{"compound": "beta-GaS", "method": "PBE+D3(BJ)", "direction-averaged hole mass m_h (harmonic mean) [m₀]": 0.392}
{"compound": "Ga2Al2AsSb3", "space_group": "R3m", "system": "-0.75% uniaxial strain along [0001]", "method": "r2SCAN meta-GGA", "direction-averaged hole mass m_h (harmonic mean) [m₀]": 0.138}
{"compound": "ZrO2", "space_group": "Pca21", "system": "+1% biaxial strain in the (100) plane", "method": "DFT (PBE)", "direction-averaged hole mass m_h (harmonic mean) [m₀]": 1.866, "strain-induced change in total energy [meV/atom]": 2.785, "half-trace of the in-plane stress tensor (compression negative) [GPa]": 4.127}
{"compound": "trigonal MoWTe4", "space_group": "P-3m1, no. 164", "system": "(0001) biaxial strain, ε = -1.6%", "method": "rev-vdW-DF2", "direction-averaged hole mass m_h (harmonic mean) [m₀]": 0.590, "half-trace of the in-plane stress tensor (compression negative) [GPa]": -2.582}